Computed values

At the PBEsol level, Sc3HfSn2C2 (P3m1) shows a compression modulus of 111 GPa.
According to PET-OMat-S (machine-learned potential), monoclinic ordered CoSi0.5Ge0.5 (Cm, No. 8) has an E_f of -0.33 eV atom⁻¹.
At the LDA level, the As_Se defect (next to 2 Bi, 3 In and 1 La) in monoclinic LaIn2BiSe4 (P2/m, No. 10) (1 in 16) (remark: doubtful: it includes the strain energy of another functional's geometry) shows a substitution energy of 0.93 eV.
At the M06-2X level, the Sb_As defect (next to 4 In) in triclinic In3GaPAs3 (P1, No. 1) (1 in 12) shows a computed widest band gap in the vicinity of the Fermi level of 2.979 eV and a computed energy gap between occupied and unoccupied states of 2.979 eV.
At the rVV10 level, monoclinic WHfTe3S (Cm, No. 8) (remark: doubtful: the cell and its end members may not have kept one structure) shows an energy of mixing ΔE_mix (reference states: WHfTe4 and WHfS4, both in space group Cm) of 23.50 meV per atom.
According to HSE06, Nb substituting for Sc in ScNi2In (Fm-3m) (12.5% Nb) has a near-Fermi-level density of states (DOS, window half-width ≈ 0.4 eV) of 0.475 states/eV per atom.
According to HSE06, the (11-20) face of rhombohedral Ga3AlAs3Sb (R3m, No. 160) (8.2 Å film) has an avg. NN distance r_NN of 2.464 Å, a film thickness (nucleus to nucleus) of 7.257 Å and a minimum atomic pair distance r_min of 2.425 Å.
At the r2SCAN+D3(BJ) level, the neutral H_i defect in tetragonal BaTiN2 (P4/nmm, No. 129) (32-atom cell) (remark: doubtful) shows a net spin magnetization integrated over the cell of 0.185 μB and a maximum local spin moment of 0.023 μB.
According to PBEsol, the (001) face of tetragonal Ca4LaSe5 (I4/mmm, No. 139) (14.8 Å film) has a near-Fermi-level density of states (DOS, window half-width ≈ 0.2 eV) of 0.163 states/eV per atom.
According to r2SCAN, the (010) surface of ReFeP (Pnma) (3.7 Å film) has a near-Fermi-level density of states (DOS, window half-width ≈ 0.2 eV) of 0.796 states/eV per atom, a near-E_F spin polarization of 2.26 % and a maximum local spin moment of 2.931 μB.
According to r2SCAN, trigonal In6NAs5 (P3m1, No. 156) has a computed energy gap between occupied and unoccupied states of 0.000 eV.
At the r2SCAN level, tetragonal HfNi2Si2 (I4/mmm, No. 139) shows a unit-cell edge length a of 3.722 Å, a length of lattice vector c of 9.610 Å, a mass density of 8.783 g/cm3, an avg. NN distance r_NN of 2.370 Å and a minimum atomic pair distance r_min of 2.244 Å.